Computed values

## GaN (gallium nitride) (space group F-43m), As on Ga's site at the intrinsic stacking fault on (111), charge state 0
r2SCAN results
Bader charge of As (on the site nearest the fault plane): 1.34 e
distance from As to its nearest atom (on the site nearest the fault plane): 1.959 Å
Bader charge of As (far from the fault): 1.30 e
distance from As to its nearest atom (far from the fault): 2.01 Å
relaxation volume (far from the fault): 7.3 Å³

## α-quartz silica, defect pair of As incorporated on the Si sublattice and Ga incorporated on the Si sublattice (As<sub>Si</sub>–Ga<sub>Si</sub>), charge 0, atom: As with 4 O at 1.65 to 1.70 Å, part of the defect
r2SCAN results
Bader charge of As (ground state): 2.81 e

## pristine Rh(111), As atom (bonded to 3 H, and to Rh of the surface) of intact adsorbed AsH3, coverage 1.01 × 10¹⁴ cm⁻²
r2SCAN on r2SCAN+rVV10 geometries results
remark: at best metastable, as a reacted form is lower
Bader charge of As (ground state): 0.88 e
Bader charge of As (with the core hole, counting its charge): 0.52 e
adsorbate's gain of Bader electrons with the core hole (which overstates the charge transfer): 0.76

## CuAu-I ordered As<sub>2</sub>GaIn (space group P-4m2), As antisite on the In site (As<sub>In</sub>), In and Ga in alternate (001) planes (the real alloy is mostly random), charge +2, atom: As with 4 As at 2.50 Å, part of the defect
r2SCAN results
Bader charge of As (ground state): 0.07 e

## Ge (germanium) (space group Fd-3m), As on Ge's site at the coherent twin boundary on (111), q = 0, impurity together with the carrier it contributes, as at high dopant concentration
r2SCAN (VASP) results
Bader charge of As (on the site nearest the fault plane): -0.4 e
shortest As-Ge distance (on the site nearest the fault plane): 2.507 Å
displacement of As off its site (on the site nearest the fault plane): 0.00 Å
Bader charge of As (far from the fault): -0.4 e
shortest As-Ge distance (far from the fault): 2.507 Å
displacement of As off its site (far from the fault): 0.00 Å

## zincblende gallium arsenide, C incorporated on the As sublattice (C<sub>As</sub>), charge -1, atom: As with 4 Ga at 2.45 to 2.52 Å, 3.9 Å from the defect
r2SCAN results
Bader charge of As (ground state): -0.68 e
change in the Bader charge of As (from the perfect crystal): -0.01 e

## AlN (aluminum nitride) (space group P6<sub>3</sub>mc), As on Al's site at the I2 stacking fault on (0001), charge state 0
r2SCAN results
Bader charge of As (on the site nearest the fault plane): 1.27 e
distance from As to its nearest atom (on the site nearest the fault plane): 1.942 Å
Bader charge of As (far from the fault): 1.31 e
distance from As to its nearest atom (far from the fault): 1.944 Å
relaxation volume (far from the fault): 7.4 Å³

## gaseous (tert-butyl)arsine (AsH2(tBu)), As atom (bonded to 2 H and C), isolated gas-phase molecule
r2SCAN on r2SCAN+rVV10 geometries results
Bader charge of As (ground state): 0.68 e
Bader charge of As (with the core hole, counting its charge): 0.54 e

## beta-gallium oxide, As incorporated on the Ga sublattice (As<sub>Ga</sub>), charge 0, on the Ga site with 6 O at 1.94 to 2.07 Å, atom: As with 6 O at 1.91 to 2.38 Å, part of the defect
r2SCAN results
Bader charge of As (ground state): 1.80 e

## Ru (ruthenium) (space group P6<sub>3</sub>/mmc), As on Ru's site at the top of the slip by 1/3[-12-10] on (10-10)
r2SCAN results
Bader charge of As (on the site nearest the fault plane): -0.14 e
distance from As to its nearest atom (on the site nearest the fault plane): 2.513 Å
Bader charge of As (far from the fault): -0.16 e
distance from As to its nearest atom (far from the fault): 2.66 Å
relaxation volume (far from the fault): 1.3 Å³

## 4H-silicon carbide (space group P6<sub>3</sub>mc), defect pair of As incorporated on the Si sublattice and a H interstitial defect (As<sub>Si</sub>–H<sub>i</sub>), 4H polytype, charge 0, on the Si site with 4 C at 1.88 to 1.89 Å, atom: As with 1 H at 1.89 Å and 4 C at 1.93 to 1.96 Å, part of the defect
r2SCAN results
Bader charge of As (ground state): 1.37 e

## TiSi<sub>2</sub> (titanium disilicide) (space group Fddd), As on Si's site at the stacking fault on (001), fault vector 1/4[110], cell axes ordered b < a < c
r2SCAN results
Bader charge of As (on the site nearest the fault plane): -0.95 e
distance from As to its nearest atom (on the site nearest the fault plane): 2.556 Å
Bader charge of As (far from the fault): -0.95 e
distance from As to its nearest atom (far from the fault): 2.538 Å
relaxation volume (far from the fault): 2.0 Å³